First-principles data

WMo3S5Se3 [Pm]
functional: PBE+D3(BJ)
cell volume per atom: 18.3 Å3/atom

Pb2SnGeS4 [Pm], nanosheet, 1 monolayer
functional: rev-vdW-DF2
cleaving energy: 0.64 J/m2

NbSiC2 [P6_3mc]
functional: DFT (PBE)
DOS within ~0.4 eV of E_F: 0.395 states/eV per atom

FeCoNi [P2/m], (001) surface, 6.1 Å film
functional: DFT (PBE)
surface energy: 2.38 J/m2

MgHfN2 (110) [I-42d], film thickness 8.6 Å
functional: HSE06@PBE
calculated minimum direct band gap: 2.421 eV

palladium tetrafluoride [I4_1md]
functional: HSE06@PBE
calculated minimum direct band gap: 2.844 eV

gallium(II) selenide [C2/m]
functional: DFT (LDA)
CBM effective mass: 0.27 m_e
experiment: GaSe (phase not stated): electron mass = 1.6 m_e (along c, indirect-gap conduction band minimum)

Ru [Fm-3m], (111) surface, 10.9 Å film
functional: WC
DOS within ~0.2 eV of E_F: 1.239 states/eV per atom